DFT results

- L21 AlTiCo₂: DFT-PBEsol density 6.69 g/cc, energy above the lowest-energy combination of other phases -76 meV/atom, density of states at the Fermi level 0.43 per eV per atom
- alpha-strontium dibromide(211) slab: DFT-r2SCAN valence band maximum below the vacuum level 6.83 eV
- orthorhombic manganese disilicide in Cmce: DFT-r2SCAN magnetization M 0.01 Bohr magnetons per atom
- rhombohedral Ni₅Cm₄Hf₅Ge₄As₂F₁₀ in R3m: DFT-HSE06 calculated direct gap E_g^dir 1.22 eV, density 10.11 g/cc, energy above the lowest-energy combination of other phases 29 meV/atom